Simulation summary

With PET-OMat-S (machine-learned potential), we obtain for BaWO3 (Pm-3m) a B<sub>0</sub> of 146 GPa.
Calculations on Ta<sub>3</sub>NiC<sub>4</sub> (Immm, orthorhombic) with PET-OMat-S (machine-learned potential) yield a B<sub>0</sub> of 295 GPa.
Calculations on CoPtPdNi (Pmmm, orthorhombic) with EAM (force field) yield a B<sub>0</sub> of 209 GPa.
With DFT (r2SCAN), we obtain for GaSc<sub>2</sub>N<sub>3</sub> (I4/mmm, tetragonal) a B<sub>0</sub> of 211 GPa.